Simulation summary

DFT-r2SCAN run on m-zirconium oxide, germanium–titanium defect pair (Ge_Zr–Ti_Zr), in the q = 0 charge state finished: Bader atomic charge at a single Zr site (distance to defect centre: 4.3 Å) = 2.66 e, Bader atomic charge at a single Zr site (distance to defect centre: 4.9 Å) = 2.67 e